First-principles data

Compound & Symmetry & Case & Theory & Remark & Result \\
\hline
CGa₂Hf₄N & P-3m1 & at the lattice parameters of Ti₄Ga₂CN & HSE12s & - & density of states within about 0.2 eV of the Fermi level 0.242 states/eV per atom \\
rock-salt MgSe & Fm-3m & -3% uniaxial strain along [111], other dimensions held & r2SCAN meta-GGA & without LO-TO splitting & top optical phonon 202 cm-1 \\
MoPd₄ & R-3m & under biaxial strain of +1.5% in the (0001) plane & MEAM (force field) & without LO-TO splitting & top optical phonon 264 cm-1 \\
BaO₈Pd₄ & R-3m & at the lattice parameters of BaNi₄O₈ & PBEsol+SOC & doubtful: a missing or small moment may come from starting with too little spin, or none & density of states within about 0.4 eV of the Fermi level 0.650 states/eV per atom \\